| formula | space group | functional | result |
|---|---|---|---|
| In<sub>2</sub>Ga<sub>3</sub>Al<sub>2</sub>P<sub>7</sub> | R3m | PET-OMat-S (machine-learned potential) | formation energy from the elements -0.40 eV per atom |
| KRbCu<sub>2</sub>C<sub>4</sub> | P4/mmm | SevenNet-0 (machine-learned potential) | cell volume per atom 24.5 Å3/atom |